Calculated properties

La4Ni3Cu (Pmm2); DFT (r2SCAN); interband imaginary permittivity ε″ at 0.5 eV: 53; interband imaginary permittivity ε″ at 0.75 eV: 36; interband imaginary permittivity ε″ at 1 eV: 33; interband imaginary permittivity ε″ at 1.25 eV: 28; interband imaginary permittivity ε″ at 1.5 eV: 25; interband imaginary permittivity ε″ at 2 eV: 20
Ta3RhAl2C (Fd-3m); DFT (r2SCAN); interband imaginary permittivity ε″ at 3 eV: 13; interband imaginary permittivity ε″ at 5 eV: 8.1
RhPtGa4 (I41/amd); DFT (r2SCAN); interband imaginary permittivity ε″ at 3 eV: 9.3; interband imaginary permittivity ε″ at 5 eV: 3.9
Ca2RuGa6 (P-3m1); DFT (r2SCAN); interband imaginary permittivity ε″ at 3 eV: 15; interband imaginary permittivity ε″ at 5 eV: 6.8
Y5Al3 (I4/mcm); DFT (r2SCAN); interband imaginary permittivity ε″ at 3 eV: 10; interband imaginary permittivity ε″ at 5 eV: 5.7
ZrTiMoPd (F-43m); DFT (r2SCAN); interband imaginary permittivity ε″ at 0.5 eV: 84; interband imaginary permittivity ε″ at 0.75 eV: 74; interband imaginary permittivity ε″ at 1 eV: 68; interband imaginary permittivity ε″ at 1.25 eV: 53; interband imaginary permittivity ε″ at 1.5 eV: 40; interband imaginary permittivity ε″ at 2 eV: 24
KCu4S3 (P4/mmm); DFT (r2SCAN); interband imaginary permittivity ε″ at 3 eV: 1.5; interband imaginary permittivity ε″ at 5 eV: 8.8
CaY (P-3m1); DFT (r2SCAN); interband imaginary permittivity ε″ at 0.5 eV: 35; interband imaginary permittivity ε″ at 0.75 eV: 27; interband imaginary permittivity ε″ at 1 eV: 26; interband imaginary permittivity ε″ at 1.25 eV: 26; interband imaginary permittivity ε″ at 1.5 eV: 22; interband imaginary permittivity ε″ at 2 eV: 15
Ti3Ta2B6 (Cmmm); DFT (r2SCAN); interband imaginary permittivity ε″ at 0.5 eV: 44; interband imaginary permittivity ε″ at 0.75 eV: 22; interband imaginary permittivity ε″ at 1 eV: 21; interband imaginary permittivity ε″ at 1.25 eV: 22; interband imaginary permittivity ε″ at 1.5 eV: 21; interband imaginary permittivity ε″ at 2 eV: 17
CaMg2Cu2Ge2 (R-3m); DFT (r2SCAN); interband imaginary permittivity ε″ at 0.5 eV: 7.5; interband imaginary permittivity ε″ at 0.75 eV: 3.3; interband imaginary permittivity ε″ at 1 eV: 1.2; interband imaginary permittivity ε″ at 1.25 eV: 3.3; interband imaginary permittivity ε″ at 1.5 eV: 9.9; interband imaginary permittivity ε″ at 2 eV: 15
Sr6Bi2NS (Fm-3m); r2SCAN+rVV10; interband imaginary permittivity ε″ at 0.5 eV: 9.6; interband imaginary permittivity ε″ at 0.75 eV: 6.3; interband imaginary permittivity ε″ at 1 eV: 6.6; interband imaginary permittivity ε″ at 1.25 eV: 1.9; interband imaginary permittivity ε″ at 1.5 eV: 0.94; interband imaginary permittivity ε″ at 2 eV: 0.96
ScZrZn4 (Immm); DFT (r2SCAN); interband imaginary permittivity ε″ at 0.5 eV: 47; interband imaginary permittivity ε″ at 0.75 eV: 35; interband imaginary permittivity ε″ at 1 eV: 32; interband imaginary permittivity ε″ at 1.25 eV: 20; interband imaginary permittivity ε″ at 1.5 eV: 21; interband imaginary permittivity ε″ at 2 eV: 12
Bi2InS4 (Pbam); DFT (r2SCAN); interband imaginary permittivity ε″ at 0.5 eV: 16; interband imaginary permittivity ε″ at 0.75 eV: 6.1; interband imaginary permittivity ε″ at 1 eV: 3.5; interband imaginary permittivity ε″ at 1.25 eV: 3.9; interband imaginary permittivity ε″ at 1.5 eV: 3.4; interband imaginary permittivity ε″ at 2 eV: 2.0
Y3Mg3PtZn2 (P-62m); DFT (r2SCAN); interband imaginary permittivity ε″ at 3 eV: 7.7; interband imaginary permittivity ε″ at 5 eV: 8.0
Sr2Cu12Zn5 (R-3m); DFT (r2SCAN); interband imaginary permittivity ε″ at 3 eV: 6.8; interband imaginary permittivity ε″ at 5 eV: 4.4
CoPt2O6 (P-31m); r2SCAN+U; interband imaginary permittivity ε″ at 3 eV: 6.0; interband imaginary permittivity ε″ at 5 eV: 8.2